First-principles data

| Compound | System | Functional | Remark | Result |
|---|---|---|---|---|
| hydroxylated α-Al2O3(0001), with 15.3 bridging OH per nm² | C atom (in C7H11NZr; bonded to H, 2 C and Zr; one of 5 alike) of the adsorbed product of the step O-H* + O-Zr(C5H5)(NMe2)2* → (O)2Zr(C5H5)(NMe2)* + HNMe2 (earlier: ZrCp(NMe2)3 binds at O-H and loses NMe2 as HNMe2), coverage 0.73 per nm² | PBEsol ΔSCF on r²SCAN+rVV10 geometries | not checked against measurements; the product may have lower forms | core-level C 1s binding-energy shift relative to C bonded to H, 2 C and Zr in gaseous ZrCp(NMe2)3 -1.38 eV |
| TiN(111), with a full layer of NH in the places of the next N | C atom (in C4H13N2Si; bonded to 3 H and N; one of 4 alike) of the adsorbed product of the step N-H* + SiH(NMe2)3 → N-SiH(NMe2)2* + HNMe2, coverage 1.08 per nm² | PBEsol ΔSCF on r²SCAN+rVV10 geometries | not checked against measurements; an idealized termination; the product may have lower forms; the hole is probably overscreened in this small cell | work-function-corrected C 1s BE shift (adsorbate-free surface Φ added) relative to C coordinated to 3 H and one N in tris(dimethylamino)silane (TDMAS) vapor -1.74 eV |
| 0.25 ML O(fcc)/Ir(111)-(2×2) | C atom (bonded to H, 2 C and Pt; one of 3 alike) of intact adsorbed Pt(MeCp)Me3, surface coverage 0.98 nm⁻² | r²SCAN ΔSCF on r²SCAN+rVV10 geometries | not checked against measurements | core-level C 1s binding-energy shift (relative to C bonded to H, 2 C and Pt in gaseous Pt(MeCp)Me3, a mean over 3 such atoms, after adding the adsorbate-free surface's work function) 0.12 eV; initial-state part of the C 1s shift (relative to C bonded to H, 2 C and Pt in gaseous Pt(MeCp)Me3, a mean over 3 such atoms, after adding the adsorbate-free surface's work function) 1.89 eV; final-state (screening) part of the C 1s shift (relative to C bonded to H, 2 C and Pt in gaseous Pt(MeCp)Me3, a mean over 3 such atoms, after adding the adsorbate-free surface's work function) -1.77 eV |
| clean Cu(111) surface | C atom (in C4CoO4; bonded to O and Co, and to Cu of the surface; one of 6 alike) of reacted Co2(CO)8 (split into 2 × C4CoO4 (on Cu)), surface coverage 1.14 nm⁻² | r²SCAN ΔSCF on r²SCAN+rVV10 geometries | not checked against measurements; other products may be lower | core-level C 1s binding-energy shift (relative to C bonded to O and Co in gaseous Co2(CO)8, a mean over 6 such atoms, after adding the adsorbate-free surface's work function) -2.88 eV; initial-state part of the C 1s shift (relative to C bonded to O and Co in gaseous Co2(CO)8, a mean over 6 such atoms, after adding the adsorbate-free surface's work function) -0.14 eV; final-state (screening) part of the C 1s shift (relative to C bonded to O and Co in gaseous Co2(CO)8, a mean over 6 such atoms, after adding the adsorbate-free surface's work function) -2.74 eV |
| (101) surface of α-cristobalite SiO₂ with a single-silanol density of 4.9 nm⁻² | C atom (in C8H17FeN2; bonded to 3 H and C; C-C 1.53 Å; one of 4 alike) of the adsorbed product of the step O-H* + Fe(iPr-amd)2 → O-Fe(iPr-amd)* + HiPr-amd (iPr-amd = N,N'-diisopropylacetamidinato), surface coverage 0.61 nm⁻² | PBEsol ΔSCF on r²SCAN+rVV10 geometries | not checked against measurements; the product may have lower forms; less sure, as electrons probably drifted into a level that the hole pulls down | carbon 1s core-electron binding energy shift (ΔCEBE) from C bonded to 4 H in gaseous CH₄ -0.86 eV |
| clean W(110) surface | C atom (bonded to H and 2 C, and to 2 W of the surface; C-C 1.45 to 1.47 Å, C-surface W 2.37 to 2.52 Å) of intact adsorbed benzotriazole, surface coverage 0.88 nm⁻² | PBEsol ΔSCF on r²SCAN+rVV10 geometries | not checked against measurements | core-level C 1s binding-energy shift (relative to C bonded to H and 2 C in gaseous benzotriazole, 1.38 and 1.40 Å from its heavy neighbours, after adding the adsorbate-free surface's work function) -0.69 eV |
| pristine (010) facet of Pnma NiSi (smallest lattice constant b) | C atom (bonded to 3 H and N; one of 8 alike) of intact adsorbed Hf(NMe2)4, surface coverage 0.44 nm⁻² | PBEsol ΔSCF on r²SCAN+rVV10 geometries | not checked against measurements; the thin slab distorts; the surface is metastable, as it has a lower form; partly dissociated, with a bond stretched by over 18%; a charge-transfer final state, so the main line may lie higher | core-level C 1s binding-energy shift (relative to C bonded to 3 H and N in gaseous Hf(NMe2)4, a mean over 8 such atoms, after adding the adsorbate-free surface's work function) -0.16 eV |
| ZrO₂(1̄11) (monoclinic, clean surface) | C atom (in C4H9S; bonded to 2 H and 2 C; 2.7 Å above the adsorbate-free surface's top heavy atom) of reacted BuSH (split into C4H9S (on Zr) and H (on O)), surface coverage 0.75 nm⁻² | HSE06 ΔSCF on r²SCAN+rVV10 geometries | not checked against measurements; other products may be lower | core-level C 1s binding-energy shift (relative to C bonded to 2 H and 2 C in gaseous BuSH, 1.52 and 1.53 Å from its heavy neighbours) -0.98 eV |
| clean β-Si₃N₄(0001) surface | C atom (bonded to 3 H and N; C-N 1.50 Å) of intact adsorbed Ta(NMe2)5, surface coverage 0.67 nm⁻² | r²SCAN ΔSCF on r²SCAN+rVV10 geometries | not checked against measurements; the surface is metastable, as it has a lower form; at best metastable, as a reacted form is lower | ΔEb C 1s relative to C bonded to 3 H and N in PDMAT vapor -0.28 eV; initial-state part of the C 1s shift (relative to C bonded to 3 H and N in gaseous Ta(NMe2)5) 0.89 eV; final-state (screening) part of the C 1s shift (relative to C bonded to 3 H and N in gaseous Ta(NMe2)5) -1.17 eV |
| amorphous HfO2 with 6.7 F per nm² | C atom (bonded to 3 H and Al; C-Al 1.97 Å) of intact adsorbed AlMe2Cl, coverage 0.84 per nm² | HSE06 ΔSCF on r²SCAN+rVV10 geometries | not checked against measurements; one small patch, and a learned potential made the glass; the surface is metastable, as it has a lower form | C 1s binding energy shift relative to C bonded to 3 H and Al in gas-phase AlMe2Cl -1.16 eV |
| gaseous methyl isocyanide (CNMe) | C atom (bonded to N), molecule in isolation | CCSD(T) with a fixed core hole on r²SCAN+rVV10 geometries | - | carbon 1s core-electron binding energy shift (ΔCEBE) from C bonded to 4 H in gaseous CH₄ 1.56 eV |
| bare anatase TiO2(101) | C atom (in C4F6; bonded to 2 F and 2 C; one of 2 alike) of reacted hexafluorobutadiene (rearranged), coverage 0.86 per nm² | HSE06 ΔSCF on r²SCAN+rVV10 geometries | not checked against measurements; other products may be lower | C 1s binding energy shift relative to C bonded to 2 F and C in gas-phase C₄F₆ 0.40 eV |